DFT results

LiCaBi (space group Pnma), (100) surface, 11.5 Å film
functional: HSE06
calculated minimum vertical band gap: 0.898 eV

MoNi4 (space group I4/m), (101) surface, 6.0 Å film
functional: HISS+SOC
work function Φ: 4.7 eV

B2 CoGa (space group Pm-3m)
functional: WC
density of states N(E) averaged over approximately E_F ± 0.4 eV: 0.621 states/eV per atom

Bi3PS3 (space group P21/m), (010) surface, 6.1 Å film
functional: r²SCAN
remark: doubtful: it includes the strain energy of another functional's geometry
specific surface energy: 0.6 J m⁻²

rhombohedral FeBiO3 (space group R-3c)
functional: SCAN
magnetic moment: 1.0 μB per atom
measured: FeBiO3 (perovskite): saturation moment per atom 0.01 μB (in a saturating field, 5 K, weak ferromagnetism of canted antiferromagnet, epitaxial film, SQUID magnetometry)

orthorhombic CuAg3La2 (space group Pmm2)
functional: PBEsol
V/N: 23 Å³/atom

cubic Mg3N2 (space group Ia-3), W_Mg, 1 of 24 replaced
functional: r2SCAN+D3(BJ)
cell spin magnetic moment: 2 μB
maximum local spin moment: 0.815 μB

Ga2Ag3, thin (0001)-oriented layer, roughly 11 Å in thickness, outermost Ga sites occupied by In
functional: r²SCAN
calculated E_gap: 0.0 eV